First-principles data

Within transition-state theory on HSE06-D3(BJ)//r2SCAN+rVV10 (no better than guessing on published processes), the initial uptake of tricarbonyl(trimethylenemethane)ruthenium after the inhibitor ethanol (100 Pa; a full layer wherever it stays) on Cu2O(100) with 5.6 bridging OH per nm² (a model of copper's native oxide) versus amorphous SiO2 with 4.1 OH per nm² (precursor at 10 Pa) (remark: r2SCAN+rVV10 missed its lab check on sticking probabilities; first steps on ideal surfaces, not a film's selectivity; one patch of a glass that a learned potential made; the reference surface relaxed to a lower form; the slab has a lower form; this approach missed its lab check on selectivity; uptake on oxidised Cu may be too low) is found to have a log10 of the uptake rate ratio, surface-oxidized Cu versus SiO2, 150 °C of -46.3.